Simulation summary

Crystal  Symmetry  Method  Remark  Alloy formation enthalpy from the P3m1 parent compounds AuAgPd2In2 and AuZnPd2In2 [meV per atom]
Au2ZnAgPd4In4  Cm, #8  BEEF-vdW  doubtful: the cell and its end members may not have kept one structure  -1.497